First-principles data

At the transition-state theory on r2SCAN+rVV10 level, the reaction C6H17N2Si* + H2O → SiMe2(NMe2)2 + OH* at a full inhibitor layer of bis(dimethylamino)dimethylsilane (bound by SiMe2(NMe2)2 → SiC6H17N2* + ½ H2; 0.7 per nm²) on clean Co(0001) surface (10 Pa gas pressure, 1.47 nm² cell) (remark: this method missed its lab check on layers' densities and losses) shows an activation energy of the reaction from the adsorbed state, from the local Arrhenius slope at 250 °C of 0.89 eV, a log10(ν / s⁻¹) of the reaction out of the adsorbed state at 250 °C of 11.4, a common logarithm of the forward reaction rate coefficient (per second, from the adsorbed state) at 250 °C of 2.8, a log10(k_rev/s⁻¹) at 250 °C of -2.2, an Ea for desorption of the gaseous product (Arrhenius, 250 °C) of 1.37 eV and a log10 A (s⁻¹) for desorption of the gaseous product at 250 °C of 20.4.
According to transition-state theory on optB88-vdW//r2SCAN+rVV10, tetrakis(dimethylamido)hafnium adsorbed on a full inhibitor layer of ethanol (bound by EtOH → C2H5O* + ½ H2; 4.2 per nm²), less one molecule per cell, on clean Pt(111) surface (A = 1.67 nm² per cell) (remark: not checked against measurements; with estimated vibrations) has an Arrhenius activation energy of molecular desorption at 250 °C of 1.55 eV, a log10 of the rate constant for non-dissociative desorption in s⁻¹ at 150 °C of 4.5, a log10 of the rate constant for non-dissociative desorption in s⁻¹ at 250 °C of 8.1 and a log10 of the rate constant for non-dissociative desorption in s⁻¹ at 350 °C of 10.4.
At the rev-vdW-DF2 level, CH₃C(O)CHC(O)CH₂O(ads) → CH₃C(O)CHC(CH₂)O(ads) + O(ads) on the Cu(111) surface (remark: not checked against measurements) shows a ΔrE for separately adsorbed species of 0.10 eV.
At the HSE06+rVV10 on r2SCAN+rVV10 geometries level, one Mn atom on free-standing pristine monolayer GaS (remark: the same calculation in r2SCAN+rVV10 missed its lab check) shows a binding energy at the most stable site, relative to the free atom (positive = bound) of 0.22 eV and an ETS − E_free atom for penetration through the sheet of 1.11 eV.
According to optB88-vdW//rev-vdW-DF2, the reaction Mo((CH3)3CN)2(N(CH3)2)2(g) + 2 SiCl4(g) + 5 H2(g) → MoSi2(s) + 2 CH3C(CH2)CH3(g) + 2 CH3NCH2(g) + 8 HCl(g) + 2 NH3(g) (remark: this method missed its lab check, putting depositions too far uphill) has a ΔE_elec of reaction of 7.65 eV, a Gibbs free energy change at 200 °C for gaseous reactants and products each at 1 bar of 2.82 eV, a Gibbs free energy change at 300 °C for gaseous reactants and products each at 1 bar of 1.84 eV and a Gibbs free energy change at 400 °C for gaseous reactants and products each at 1 bar of 0.86 eV.
According to r2SCAN, wurtzite ZnO doped with Mg (50% of all cation sites), with the dopants filling adjacent c-planes in sequence (Zn₂₄Mg₂₄O₄₈ cell at its equilibrium lattice parameters) (remark: not checked against measurements) has a basal-plane static dielectric constant at fixed strain of 6.97 and a κ33 (static, fixed strain) of 7.65.
According to LAK + Landauer transport, RhAl (CsCl prototype) with Rh-for-Al substitution at the asymmetric (3 -4 0)/(2 -11 10) CSL boundary (Σ75, 52.2°) (lowest-energy configuration found, 6.01 antisites/nm²) (remark: the same calculation in r2SCAN missed its lab check on pure metals' clean boundaries; includes any change in the boundary's own structure; a lower structure may exist) has a solute-induced increase in specific grain boundary resistance of -1.23 fΩ m².
According to optB88-vdW//rev-vdW-DF2, the reaction H2* → 2 H* on Si-terminated C49-TiSi2(021) (axes a < c < b) (remark: the same calculation in rev-vdW-DF2 missed its lab check; DFT didn't follow the whole path) has an activation energy from the adsorbed reactant of 0.20 eV and an ETS − E(gas-phase reactant) of 0.13 eV.
At the PBEsol on HSE06 geometries level, V_{Ti} in rutile (titanium dioxide) (charge 0, spin 1, about C1 symmetry, nucleus: Ti with 6 O at 1.80 to 2.06 Å, 4.04 Å from the atom with the most spin) (remark: the state is in doubt; the sign means little, as η is near 1) shows a ⁴⁷Ti quadrupolar coupling constant of -23.6 MHz.
At the HSE06 (relaxed in HSE06) level, hydrogen interstitial in melt-quenched amorphous InGaZnO₄ (270 K/ps) (168-atom supercell, sample 8) (remark: a learned potential made the glass; the activation energy is too high, to judge by measurements) shows a long-range migration barrier from the lowest-energy site, charge state +1 of 1.22 eV.
According to r2SCAN, an ordered alloy with Al substituting for 1 of 16 Si atoms in silicon [Fd-3m, no. 227] (F-43m Si₁₅Al cell, zero net charge, [111] tensile loading, transverse and shear stresses relaxed) has a tensile stress (true) at 15% extension of 19.2 GPa, a tensile stress (true) at 17.5% extension of 20.3 GPa, a tensile stress (true) at 18.8% extension of 20.3 GPa, a tensile stress (true) at 20% extension of 20.3 GPa, a tensile stress (true) at 21.2% extension of 20.3 GPa and a tensile stress (true) at 22.5% extension of 19.5 GPa.
At the B3LYP-D4/C-PCM level, Ga-As bond breaking by acid hydrolysis (H₃O⁺, aqueous) in the Ga(OH)₂(H₂O)-AsH₂ cluster model of GaAs (no further explicit waters, etchant at 1 mol/L, hydrolysis) (remark: this method missed its lab check; the metal has fewer neighbors than in many solids, so may react far more easily than its film; the metal may hold too few waters; with so few waters the separated reactants lie too high, so the etchant seems too reactive; ωB97M-V's barriers on metals are below measured ones) shows a Gibbs free energy increase at 25 °C between the two points that define the ωB97M-V barrier of 76.7 kJ mol⁻¹.
At the r2SCAN+rVV10 level, the band of the N-H stretch of hydrogen-bonded NH bonded to three Al (one mode per cell) at the reacting site after the step N-H* + HfCl4 → N-HfCl3* + HCl on AlN(10-10) slab with a single H adsorbed on every top-layer N and a single NH₂ on every top-layer Al (in-plane cell area of 0.9 nm²) (remark: noisy force constants; the product may have lower forms; rough for a hydrogen-bonded group) shows a Morse-corrected vibrational frequency of 2930 cm^-1.
At the ωB97M-V//ωB97X-D3(BJ) level, the gas-phase ion-pair formation e⁻ + ZrClBr3 → ZrBr3⁺ + Cl⁻ + e⁻ (remark: not checked against measurements) shows an Eth (thermochemical, 0 K) of 8.99 eV.
At the r2SCAN+rVV10 on rescaled r2SCAN geometries level, hydrogen interstitial migration in molybdenum phosphide [P-6m2, no. 187] (remark: not checked against measurements) shows an activation barrier for 3D migration neglecting zero-point vibrational energy of 1.75 eV and a 3D diffusion barrier with r2SCAN zero-point correction of 1.77 eV.
According to PBEsol (partly with r2SCAN force constants) + T-matrix and Boltzmann transport, Mg on B's site in BN [F-43m] (charge +1, 2 unpaired electrons, no free-carrier scattering, 1e20 defects/cm³, 300 K, relaxation-time approximation) (remark: the same calculation in r2SCAN missed its lab check on dopants that give free carriers; the defect's scattering is probably a little low; leaves out scattering by the defect's spin or reorientation; rough, as its spin state depends on the k-points) has a phonon frequency at 50% thermal conductivity accumulation of 6.4 THz and a phonon mean-free-path threshold below which 50% of heat conduction occurs of 220 nm.
At the LAK on r2SCAN geometries level, the metal atom (of those within 4 Å) whose 1s level changes most at an O vacancy (charge +2) in amorphous In-Ga-Zn oxide (In:Ga:Zn = 4:1:1) (remark: such values missed their lab check, which had only other elements; a learned potential made the glass; most sites include a lasting rearrangement of the glass) shows a mean magnitude of the ¹¹⁵In quadrupolar coupling constant C_Q over 13 sites where that atom is In of 229 MHz, a lower end of the range of ¹¹⁵In C_Q magnitudes at 13 indium sites of 92 MHz, a largest ¹¹⁵In NMR quadrupolar coupling magnitude C_Q among 13 sites where the atom in question is indium of 382 MHz and a spread (1 s.d.) in the absolute value of the nuclear quadrupole coupling constant C_Q of ¹¹⁵In among 13 sites where the atom is indium of 84 MHz.
According to PBEsol on r2SCAN geometries, Co migration by the vacancy mechanism in Hf [P63/mmc] (on Hf's site, paired with a vacancy of Hf) (remark: the same calculation in r2SCAN missed its lab check on differences between solutes; a lower path may be missing; may be too low, as another hop didn't converge) has an activation energy of diffusion with equilibrium vacancies of 3.04 eV and an activation energy of diffusion at a fixed vacancy concentration of 0.68 eV.
According to CCSD(T)//ωB97X-D3(BJ), the gas-phase dissociative ionization e⁻ + GeCl(OEt) → Ge(OEt) + Cl⁺ + 2 e⁻ (remark: not checked against measurements) has an Eth (thermochemical, 0 K) of 17.18 eV.
At the HSE06 level, an O vacancy near the interface of SiO2 on 4H-SiC(1-100) (3.2 Å into the amorphous SiO2 from interface 2, at a site bonded to 2 Si) (remark: one site in one model) shows a net spin magnetic moment in charge state 0 of 0.00 μB and a shortest Si-Si distance across the vacancy in charge state 0 of 2.63 Å.
At the r2SCAN+rVV10 level, polar o-Hf₀.₅Zr₀.₅O₂ with 3.12% of the cations replaced by Si (zero external stress, single Zr₁₆Hf₁₅SiO₆₄ SQS cell, concerted ferroelectric switching via tetragonal geometry) (remark: this method missed its lab check; real films switch at far lower fields) shows a forward intrinsic coercive field (maximum-slope estimate from the switching path) of 9.5 MV/cm and a backward intrinsic coercive field (maximum-slope estimate from the switching path) of 7.6 MV/cm.
According to ωB97M-V//ωB97X-D3(BJ), the gas-phase dissociation AlBr3(thf) → AlBr2(thf) + Br (thf: tetrahydrofuran) (remark: not checked against measurements) has a bond dissociation energy at 0 K of 4.62 eV.
According to HSE06 on r2SCAN+rVV10 geometries, wurtzite ZnO alloyed with Ca at 25% of the cation sites (fully relaxed, single Zn₃₆Ca₁₂O₄₈ SQS) (remark: this method missed its lab check) has a computed E_gap (counting any defect levels) of 3.1 eV.
According to r2SCAN+rVV10//rev-vdW-DF2, the reaction CHCHC* → CHC* + CH* on Si-terminated PtSi(011) (axes b < a < c) (remark: not checked against measurements; the surface itself rearranges) has a ΔrE for separately adsorbed species of 0.56 eV.